First-principles data

According to AM05, niobium at the aluminum position (6-fold site) in Pt2Al3 [P-3m1, #164] (substitution level 1/18) has a N(E) within ~0.4 eV of E_F of 0.277 states/eV per atom.
According to r²SCAN-L, TaRh2 [Pnma, #62] has a N(E) within ~0.4 eV of E_F of 0.568 states/eV per atom.